First-principles data

surface obtained by adding 1.4 O atoms per nm² to the bare (100) face of TiN, recoil ejection of TiO from the surface, single trajectory, recoil energy 7.891 eV, whole TiO group kicked along the outward surface normal, 5 Ti–N bonds to the surface, group's Ti atom 1.66 Å below the topmost atom, 0.71 nm² cell, 0 K by r²SCAN molecular dynamics → normal kinetic energy of TiO at 10.48 fs 6.98 eV, normal kinetic energy of TiO at 22.87 fs 4.85 eV, normal kinetic energy of TiO at 38.42 fs 2.80 eV, normal kinetic energy of TiO at 58.07 fs 1.50 eV, normal kinetic energy of TiO at 86.14 fs 0.82 eV, normal kinetic energy of TiO at 119.82 fs 0.48 eV